Computed values

Sc2Zr2BiAs [I4mm], neutral Sc-site vacancy (VSc) (9-fold site), 30-atom cell, μi = μi(pure element) by LDA (remark: doubtful: it includes the strain energy of another functional's geometry) => defect formation energy 2.46 eV